Simulation summary

Formula; Symmetry; System; Method; Remark; Result
Ca4MgTe5; R-3m; -; PET-MAD-S 1.6 (machine-learned potential); -; lowest q = 0 optical phonon frequency ν_opt (minus sign if imaginary) 44.56 cm⁻¹
chalcopyrite SnCdSb2; -; (110) face, thickness t = 13.8 Å; DFT (LDA); doubtful: it includes the strain energy of another functional's geometry; E_surf 0.59 J/m2
Ni7Pd4Fe; P2/m; -; DFT-HSE06; doubtful: it includes the strain energy of another functional's geometry; ΔE_f -0.18 eV/atom
SnZrS4; C2/c; -; PET-OMat-S+D3(BJ) (machine-learned potential); -; V/N 22.4 Å³/atom
wurtzite InN; -; neutral vacancy on the In sublattice, 36-atom host supercell; HSEsol; -; "total spin moment per cell 3 μB; maximum local spin moment 0.549 μB"
Mo3VS6Se2; P-6m2; neutral Se vacancy, 36-atom cell, from the pure elements; DFT-r2SCAN; doubtful: it includes the strain energy of another functional's geometry; formation enthalpy 1.23 eV
Rh2Mg2Si; P4/mbm; -; DFT-r2SCAN; -; "unit-cell parameter a 6.085 Å; cell parameter along the c axis 4.302 Å; density ρ 5.889 g/cc; mean NN distance 2.452 Å; minimum atomic pair distance r_min 2.310 Å"
O1-NiO2; -; In-for-Ni substitution, site fraction 1/9; DFT (LDA); doubtful; "total spin moment per cell 0.000 μB; maximum local spin moment 0.000 μB"
BaAuO2; P63/mmc; -; DFT-HSE06; doubtful: it includes the strain energy of another functional's geometry; ΔE_f -1.21 eV/atom
InZnY2; P4/mmm; (110) face, thickness t = 12.7 Å; PET-MAD-S 1.6 (machine-learned potential); -; E_surf 1.10 J/m2
SbSe2; R-3m; -; rVV10; -; computed band-gap energy 0.00 eV
Ni2NpGe2; I4/mmm; -; SOGGA; not the ground state; net spin moment 0.73 Bohr magnetons per atom
Cu2Ac2O5; C2/m; (001) face, thickness t = 9.8 Å; DFT-PBEsol; -; computed band-gap energy 0.00 eV
wurtzite-derived MgGeN2; -; Cd-for-Ge substitution, site fraction 1/8; PBEsol+SOC; -; "total spin moment per cell 1.998 μB; maximum local spin moment 0.326 μB; largest magnitude of the atomic orbital moment μ_L 0.006 μB"
Sn4Ge3Si5; P3m1; Al-for-Si substitution (site 5 of 5), site fraction 1/15; DFT-HSE06; -; computed highest occupied to lowest unoccupied eigenvalue gap 0.000 eV
AlCo2U2; P4/mbm; (100) face, thickness t = 3.5 Å; GAM; doubtful; net spin moment 0.94 Bohr magnetons per atom